Calculated properties

With r2SCAN, we obtain for ordered Mg0.25Cd0.75Se0.25S0.25Te0.5 [Pm] a hole mass (harmonic mean over directions) of 0.305 m_e, a highest zone-centre vibration of the computed cell of 303.1 cm⁻¹ and an energy of mixing from MgCd3Se2Te2 and MgCd3S2Te2 in the Amm2 structure of 1.765 meV/atom.
Calculations on BeZn3SeTeS2 [Pmm2] with HSE06 (remark: doubtful) yield a hole mass (harmonic mean over directions) of 0.460 m_e.
Calculations on Ba6Se3Te2S [C2/m] with TM yield a hole mass (harmonic mean over directions) of 0.498 m_e and an energy of mixing from Ba2SeTe and Ba2SeS in the P4/mmm structure of 0.363 meV/atom.
With r2SCAN, we obtain for ordered Cs1.5Rb0.5CuP [Pm] a hole mass (harmonic mean over directions) of 1.030 m_e and a highest zone-centre vibration of the computed cell of 340.3 cm⁻¹.